According to r2SCAN on HSE06 geometries, the C-vacancy pair (C_N–Vac_N) in beta-trisilicon tetranitride (charge -1, spin 1/2, on the N site with 3 Si at a mean 1.73 Å and the N site with 3 Si at a mean 1.74 Å, about Cs symmetry, nucleus: N with 3 Si at 1.72 to 1.77 Å, 4.22 Å from the atom with the most spin, mean of 2 alike) has a ¹⁴N quadrupole coupling constant e²qQ/h of -2.30 MHz and an integrated spin magnetization in the atom's Voronoi volume of 0.025 electrons.

At the r2SCAN+rVV10 level, a short-circuited metal-insulator-metal stack (metal: Pt(111), insulator: wurtzite AlN(0001)) (6 cation planes thick, fcc Pt strained to fit the film, abrupt single-domain model) (remark: not checked against measurements; the film is so thin that its interfaces distort its middle; an electrode reconstructed) shows an out-of-plane polarization change ΔPz from the layered hexagonal phase to the film-center structure at zero field of 135.2 μC/cm², a D-field in the middle of the film of 135.2 μC/cm² and an out-of-plane strain ε33 at the film's midplane (reference: bulk at the same in-plane lattice) of 0.0 %.